DFT results

Formula & Symmetry & System & Theory & Remark & Result \\
\hline
W2S3Te & #31 & two-dimensional structure, 2-layer slab & PBE0@PBE & doubtful & CBM depth below vacuum 4.50 eV \\
LaPt5 & #191 & - & GGA-PBEsol & - & E_form -0.74 eV/atom \\